formula	case	method	remark	result
the Σ7 (321)[-111] symmetric tilt grain boundary in CsCl-type RhAl	-	r²SCAN	not checked against measurements	work of separation (W_sep) 3.21 J/m²
the Σ67 (337)[1-10] symmetric tilt grain boundary in rock-salt TiC	-	r²SCAN	not checked against measurements	work of separation (W_sep) 4.30 J/m²
C11b-MoSi2(110)/N (11.3 nm⁻²)/C11b-MoSi2(110) stack	lower layer first, close-packed rows parallel	PBEsol	the same calculation in r2SCAN missed its lab check; an idealized interface; the parted faces rebuild; a lower structure may exist	work of separation at the weakest cut 2.26 J/m²
Σ25 (430)[001] symmetric tilt grain boundary in rock-salt ZrN	-	PBEsol	not checked against measurements; may depend on the cell's size	work of separation (W_sep) 2.81 J/m²
Σ31 (7-32)[11-2] symmetric tilt grain boundary in CsCl-type IrAl	-	PBEsol	not checked against measurements	work of separation (W_sep) 3.64 J/m²
Σ89 (994)[1-10] symmetric tilt grain boundary in bcc Ta	-	r²SCAN	not checked against measurements; may depend on the cell's size	work of separation (W_sep) 4.34 J/m²
bcc Mo(001)/Mo(001) interface with 15.1 × 10¹⁴ O atoms/cm² between the two sides	lower layer first, close-packed rows parallel	PBEsol	the same calculation in r2SCAN missed its lab check; an idealized interface; a lower structure may exist	work of separation at the weakest cut 2.64 J/m²
the (31-43) twin boundary in hcp Zr	-	PBEsol	not checked against measurements; the work of separation may be too high; may not be converged; may depend on the cell's size; the boundary is a wide layer	work of separation (W_sep) 3.18 J/m²
Os (hcp) bicrystal with a (10-16) symmetric tilt boundary, rotation axis [1-210]	-	r²SCAN	not checked against measurements	work of separation (W_sep) 5.24 J/m²
Σ77 (8-23)[11-2] symmetric tilt grain boundary in CsCl-type NiAl	-	RPBE	not checked against measurements	work of separation (W_sep) 3.01 J/m²
Sigma-3 (44-5)/(-2-27)[1-10] asymmetric tilt grain boundary in face-centered cubic Rh	-	r²SCAN	not checked against measurements	work of separation (W_sep) 3.90 J/m²
interlayer of oxygen (14.3 atoms/nm²) sandwiched between Si-terminated (111) surfaces of fluorite-structure NiSi2	bottom-up layer sequence, 0° between close-packed rows, leads aligned with one another	PBEsol	the same calculation in r2SCAN missed its lab check; an idealized interface; the parted faces rebuild; a lower structure may exist	work of separation at the weakest cut 0.84 J/m²
Σ33 (225)[1-10] symmetric tilt grain boundary in rock-salt TiN	-	r²SCAN	not checked against measurements	work of separation (W_sep) 2.68 J/m²
the Σ11 (441)/(-2-25)[1-10] asymmetric tilt grain boundary in fcc Ir	-	PBEsol	not checked against measurements	work of separation (W_sep) 4.95 J/m²
Σ9 (110)/(-7-78)[1-10] asymmetric tilt grain boundary in bcc W	-	PBEsol	not checked against measurements	work of separation (W_sep) 4.75 J/m²
Ru (hcp) bicrystal with a (10-11) symmetric tilt boundary, rotation axis [1-210]	-	RPBE	not checked against measurements	work of separation (W_sep) 4.85 J/m²
the Σ17 (530)[001] symmetric tilt grain boundary in fcc Al	-	PBEsol	not checked against measurements	work of separation (W_sep) 1.86 J/m²
C54 TiSi2(001) / 7.7 Cl atoms per nm² / bcc Mo(110) junction	lowermost crystal listed first, lattice-matched at 4:11 surface cells with up to 2% strain, close-packed rows rotated in plane by 13° from the preceding crystal's, axes a, b, c in order of increasing length	RPBE	the same calculation in r2SCAN missed its lab check; an idealized interface; the parted faces rebuild; a lower structure may exist	work of separation at the weakest cut 0.40 J/m²
the (201)[010] symmetric tilt grain boundary in C11b WSi2	-	RPBE	not checked against measurements; a lower structure may exist	work of separation (W_sep) 3.03 J/m²
Σ13 [0001] symmetric tilt grain boundary with (31-40) boundary planes in TiB2 (AlB2 structure)	-	r²SCAN	not checked against measurements	work of separation (W_sep) 5.81 J/m²
Σ3 (22-1)/(001) asymmetric tilt boundary with a [1-10] tilt axis in diamond-structured C	-	PBEsol	not checked against measurements; a lower structure may exist; may not be converged	work of separation (W_sep) 8.10 J/m²
the Σ25 (430)[001] symmetric tilt grain boundary in rock-salt MgO	-	HSE06	not checked against measurements; the work of separation may be too high; may not be converged; may depend on the cell's size	work of separation (W_sep) 1.47 J/m²
the (211) twin boundary in C54 TiSi2	with a the shortest axis and c the longest	r²SCAN	not checked against measurements	work of separation (W_sep) 2.35 J/m²
Σ77 (645)[11-2] symmetric tilt grain boundary in fcc Cu	-	RPBE	not checked against measurements	work of separation (W_sep) 1.83 J/m²